Computed values

compound; symmetry; method; remark; magnetic moment [μB per atom]
K2NiF4-type Rb2ZnF4; -; r2SCAN+rVV10; -; 0.00
CsMgNpS3; Cmcm; DFT (r2SCAN); -; 0.67
SrHf(BO3)2; R-3; DFT (PBE); -; 0.00
BiPt2TeBr2; Pmmm; r2SCAN+rVV10; -; 0.00
KMoF4; C2/c; DFT (r2SCAN); -; 0.00
Ti2N; P-3m1; DFT (r2SCAN); -; 0.15
Mn4Co4NiSn; R-3m; DFT (PBE); -; 1.80
PrFeRu3Si4; I4/mmm; DFT (r2SCAN); "4f moments left out; the magnetic order is undecided"; 0.00
TiMnPt; P21/m; DFT (r2SCAN); -; 0.00
KAgPtBr6; R3; r2SCAN+rVV10; -; 0.00
Ca2ZrAu3Sn3; Imm2; DFT (r2SCAN); -; 0.00
Cs2IrF6; P-3m1; DFT (r2SCAN); the magnetic order is undecided; 0.00
Co3Ga; P63/mmc; DFT (r2SCAN); -; 1.25
Ca9Ag5Si4; P4/mmm; DFT (r2SCAN); -; 0.00
Ta3FeB3; Cmcm; DFT (r2SCAN); -; 0.00
NaInO2; I-42d; DFT (PBE); -; 0.00